the tetragonal TiAlN<sub>2</sub>(001) [rock salt (100)]/tetragonal Pb<sub>2</sub>ZrTiO<sub>6</sub>(110) [perovskite (100)] interface was studied in r2SCAN+rVV10 with HSE06 band edges (remark: this method failed a lab check: a barrier's change between two metals on one substrate), where its p-SBH equals 2.82 eV.
the Sb(01-12)–monolayer MoSi<sub>2</sub>N<sub>4</sub> interface was studied in r2SCAN+rVV10, where its work per unit area to rigidly separate the interface equals 0.311 J/m², its interlayer distance equals 3.538 Å, its work function Φ of the contact equals 4.243 eV and its ΔE<sub>vac</sub> on adding the sheet equals -0.274 eV.
Within r2SCAN+rVV10, hexagonal Sc<sub>2</sub>O<sub>2</sub>S(0001)/rhombohedral RbLuO<sub>2</sub>(0001) is found to have an interface separation energy of 0.26 J/m², a shortest nearest-neighbour distance across the interface of 3.31 Å and an interface dipole barrier of 1.60 eV.
a tetragonal ZrO<sub>2</sub>(001)/cubic Sc<sub>2</sub>O<sub>3</sub>(100) stack was studied in r2SCAN+rVV10 with HSE06 band edges, where its VBO (ZrO<sub>2</sub> relative to Sc<sub>2</sub>O<sub>3</sub>) equals -0.58 eV and its CBO (ZrO<sub>2</sub> relative to Sc<sub>2</sub>O<sub>3</sub>) equals -0.57 eV.